* D022 NbAl3 (I4/mmm), Al 2p3/2 core level: HSE06 (remark: The crystal has few states at the Fermi level, so the lifted electron may raise that level in the supercell, and the energy with it. In r2SCAN such crystals' lines lay up to 0.8 eV above those with the electron taken out) core-level binding energy referenced to the Fermi level 72.63 eV
* tungsten diphosphide (Cmc2_1, No. 36), 2p3/2 core orbital of phosphorus: HSE06 core-level binding energy referenced to the Fermi level 129.35 eV
* alpha-molybdenum disilicide, 2p core orbital of silicon, reference: silicon, in space group 227: r²SCAN core-level binding energy referenced to the Fermi level 99.42 eV, chemical shift of the core level 0.63 eV, initial-state component of the XPS chemical shift 0.92 eV, core-hole screening contribution to the binding energy shift -0.28 eV
* rhombohedral graphite (carbon), 1s core orbital of carbon, reference: graphite, in space group 194: r²SCAN core-level binding energy referenced to the Fermi level 284.09 eV, chemical shift of the core level -0.31 eV, initial-state component of the XPS chemical shift 0.01 eV, core-hole screening contribution to the binding energy shift -0.31 eV
* MgSn4Te5 (R-3m), Mg 2p core level, reference: magnesium, in space group 194: r²SCAN core-level binding energy referenced to the Fermi level 50.99 eV, chemical shift of the core level 1.49 eV, initial-state component of the XPS chemical shift 1.36 eV, core-hole screening contribution to the binding energy shift 0.13 eV
* Ni3Al4 (Ia-3d), Al 2p core level, reference: aluminium, in space group 225: r²SCAN core-level binding energy referenced to the Fermi level 72.33 eV, chemical shift of the core level -0.37 eV, initial-state component of the XPS chemical shift -0.70 eV, core-hole screening contribution to the binding energy shift 0.33 eV
* Nb5Si3 (P63/mcm), Nb 3d core level, reference: niobium, in space group 229: r²SCAN core-level binding energy referenced to the Fermi level 202.96 eV, chemical shift of the core level 0.66 eV, initial-state component of the XPS chemical shift 0.67 eV, core-hole screening contribution to the binding energy shift 0.00 eV
* Y3Ir2Ge3 (yttrium iridium germanide) (Cmcm, No. 63), 3d core orbital of yttrium, reference: yttrium, in space group 194: r²SCAN core-level binding energy referenced to the Fermi level 155.95 eV, chemical shift of the core level 0.15 eV, initial-state component of the XPS chemical shift -0.26 eV, core-hole screening contribution to the binding energy shift 0.40 eV
* Ti4C3N (Pm-3m, No. 221), 2p core orbital of titanium, reference: titanium, in space group 194: r²SCAN core-level binding energy referenced to the Fermi level 454.59 eV, chemical shift of the core level 0.79 eV, initial-state component of the XPS chemical shift 0.39 eV, core-hole screening contribution to the binding energy shift 0.41 eV
* Sr5Si3 (strontium silicide) (I4/mcm, No. 140), 2p core orbital of silicon, reference: silicon, in space group 227: r²SCAN core-level binding energy referenced to the Fermi level 97.62 eV, chemical shift of the core level -1.17 eV, initial-state component of the XPS chemical shift -0.68 eV, core-hole screening contribution to the binding energy shift -0.48 eV
* Zr5Te6 (zirconium telluride) (P-3m1, No. 164), 3d core orbital of tellurium, reference: NiTe2, in space group 164: r²SCAN core-level binding energy referenced to the Fermi level 572.98 eV, chemical shift of the core level 0.36 eV, initial-state component of the XPS chemical shift -0.23 eV, core-hole screening contribution to the binding energy shift 0.59 eV
* Ni3P (I-4), P 2p core level, reference: CoP, in space group 62: r²SCAN core-level binding energy referenced to the Fermi level 129.52 eV, chemical shift of the core level 0.02 eV, initial-state component of the XPS chemical shift -0.21 eV, core-hole screening contribution to the binding energy shift 0.23 eV
* Ni-Ir compound NiIr3 (I4/mmm, No. 139), 4f core orbital of iridium, reference: iridium, in space group 225: r²SCAN core-level binding energy referenced to the Fermi level 60.42 eV, chemical shift of the core level -0.38 eV, initial-state component of the XPS chemical shift -0.32 eV, core-hole screening contribution to the binding energy shift -0.06 eV
* strontium molybdate(IV) (P4/mmm, No. 123), 1s core orbital of oxygen, reference: IrO2, in space group 136: r²SCAN core-level binding energy referenced to the Fermi level 530.28 eV, chemical shift of the core level 0.28 eV, initial-state component of the XPS chemical shift -0.21 eV, core-hole screening contribution to the binding energy shift 0.49 eV
* Chevrel-phase YMo6S8, 3d5/2 core orbital of molybdenum: HSE06 core-level binding energy referenced to the Fermi level 226.20 eV
* YGe3 (yttrium germanide) (Cmcm, No. 63), 3d core orbital of yttrium, reference: yttrium, in space group 194: r²SCAN core-level binding energy referenced to the Fermi level 155.85 eV, chemical shift of the core level 0.05 eV, initial-state component of the XPS chemical shift -0.29 eV, core-hole screening contribution to the binding energy shift 0.34 eV
* Y2Mo3Si4 (yttrium molybdenum silicide) (P2_1/c, No. 14), 3d5/2 core orbital of molybdenum: HSE06 core-level binding energy referenced to the Fermi level 226.52 eV
* Ba-Zn-Bi compound BaZnBi2 (I4/mmm, No. 139), 2p core orbital of zinc, reference: zinc, in space group 194: r²SCAN core-level binding energy referenced to the Fermi level 1021.95 eV, chemical shift of the core level 0.15 eV, initial-state component of the XPS chemical shift -0.26 eV, core-hole screening contribution to the binding energy shift 0.41 eV
* ScPd2In4 (P4/mmm), In 3d core level, reference: indium, in space group 139: r²SCAN core-level binding energy referenced to the Fermi level 443.77 eV, chemical shift of the core level -0.13 eV, initial-state component of the XPS chemical shift -0.17 eV, core-hole screening contribution to the binding energy shift 0.04 eV
* L10 TiIr, 4f core orbital of iridium, reference: iridium, in space group 225: r²SCAN core-level binding energy referenced to the Fermi level 60.51 eV, chemical shift of the core level -0.29 eV, initial-state component of the XPS chemical shift -0.43 eV, core-hole screening contribution to the binding energy shift 0.15 eV
* Cr-Rh compound Cr3Rh (Pm-3n, No. 223), 2p core orbital of chromium, reference: chromium, in space group 229: r²SCAN core-level binding energy referenced to the Fermi level 573.29 eV, chemical shift of the core level -0.97 eV, initial-state component of the XPS chemical shift -0.91 eV, core-hole screening contribution to the binding energy shift -0.06 eV
* cubic SrVO3 (Pm-3m, No. 221), 3d core orbital of strontium, reference: strontium, in space group 225: r²SCAN core-level binding energy referenced to the Fermi level 132.79 eV, chemical shift of the core level -1.41 eV, initial-state component of the XPS chemical shift -2.55 eV, core-hole screening contribution to the binding energy shift 1.15 eV
* Hf6CO (P-31c), C 1s core level, reference: graphite, in space group 194: r²SCAN core-level binding energy referenced to the Fermi level 281.59 eV, chemical shift of the core level -2.81 eV, initial-state component of the XPS chemical shift -1.69 eV, core-hole screening contribution to the binding energy shift -1.12 eV
* Ti4O3N (Pm-3m, No. 221), 1s core orbital of nitrogen, reference: TiN, in space group 225: r²SCAN core-level binding energy referenced to the Fermi level 397.48 eV, chemical shift of the core level 0.31 eV, initial-state component of the XPS chemical shift 0.30 eV, core-hole screening contribution to the binding energy shift 0.01 eV
* MoSi2-type Ti2Pd, 2p core orbital of titanium, reference: titanium, in space group 194: r²SCAN core-level binding energy referenced to the Fermi level 453.94 eV, chemical shift of the core level 0.14 eV, initial-state component of the XPS chemical shift 0.13 eV, core-hole screening contribution to the binding energy shift 0.01 eV
* AsTe (Fm-3m, No. 225), 3d core orbital of arsenic, reference: arsenic, in space group 166: r²SCAN core-level binding energy referenced to the Fermi level 40.80 eV, chemical shift of the core level -0.90 eV, initial-state component of the XPS chemical shift -0.31 eV, core-hole screening contribution to the binding energy shift -0.59 eV
* V8C7 (vanadium carbide) (P4_332, No. 212), 1s core orbital of carbon, reference: graphite, in space group 194: r²SCAN core-level binding energy referenced to the Fermi level 282.61 eV, chemical shift of the core level -1.79 eV, initial-state component of the XPS chemical shift -0.51 eV, core-hole screening contribution to the binding energy shift -1.28 eV
* layered perovskite distrontium ruthenate (I4/mmm, No. 139), 1s core orbital of oxygen, reference: IrO2, in space group 136: r²SCAN core-level binding energy referenced to the Fermi level 529.07 eV, chemical shift of the core level -0.93 eV, initial-state component of the XPS chemical shift -1.41 eV, core-hole screening contribution to the binding energy shift 0.48 eV
* stannite-type copper cadmium tin selenide, 3d core orbital of cadmium, reference: cadmium, in space group 194: r²SCAN core-level binding energy referenced to the Fermi level 405.05 eV, chemical shift of the core level -0.15 eV, initial-state component of the XPS chemical shift -0.77 eV, core-hole screening contribution to the binding energy shift 0.62 eV
* C54 titanium digermanide (Fddd, No. 70), 2p core orbital of titanium, reference: titanium, in space group 194: r²SCAN core-level binding energy referenced to the Fermi level 453.84 eV, chemical shift of the core level 0.04 eV, initial-state component of the XPS chemical shift 0.00 eV, core-hole screening contribution to the binding energy shift 0.04 eV
* Pm7AgCl12 (R-3), Ag 3d core level, reference: silver, in space group 225: r²SCAN core-level binding energy referenced to the Fermi level 368.90 eV, chemical shift of the core level 0.60 eV, initial-state component of the XPS chemical shift 1.10 eV, core-hole screening contribution to the binding energy shift -0.49 eV
* MnB4 (Immm), B 1s core level, reference: ZrB2, in space group 191: r²SCAN core-level binding energy referenced to the Fermi level 188.12 eV, chemical shift of the core level 0.22 eV, initial-state component of the XPS chemical shift 0.21 eV, core-hole screening contribution to the binding energy shift 0.01 eV